Calculated properties

When the (001) surface of clinopyroxene FeGe₂NaO₆ (7.9 Å slab) is calculated with hybrid DFT (HSE06) (remark: not the ground state), the theoretical Eg is 1.38 eV.
When the (101) surface of Ge₃Ti₄W [I4/mcm] (9.0 Å slab) is calculated with HSE12s, the theoretical Eg is 0.00 eV.
When a 2D slab of Cl₂HgO₂Pb₂ [C2/m] (1L) is calculated with TPSS, the theoretical Eg is 3.06 eV.
We ran DFT-PBEsol on AgNbRb₂S₄ [Fddd] and found that its theoretical Eg is 2.15 eV.
We ran N12 on the (101) surface of LaAu2Ag2 [I4/mmm] (11.5 Å film) and found that its theoretical Eg is 0.00 eV.
When the (100) surface of AlCo₂Zr₂ [Immm] (4.0 Å slab) is calculated with DFT (r2SCAN), the theoretical Eg is 0.00 eV.
When the (11-20) surface of KAgF6 [R-3m] (3.8 Å film) is calculated with hybrid DFT (HSE06), the theoretical Eg is 3.82 eV.
We ran HSEsol on MoPdSe₆Zr [Cm] and found that its theoretical Eg is 0.00 eV.